First-principles data

At the r2SCAN with semicore states level, a Ga atom (bonded to 4 O at 1.80 to 1.91 Å) (the lower in coupling of 2 such) in a-InGaZnO4 (cooling rate 270 K/ps) (pristine, quenched model 1) (remark: such values missed their lab check; a learned potential made the glass; the sign means little, as η is near 1) shows a quadrupole coupling C_Q of ⁷¹Ga of -19.3 MHz.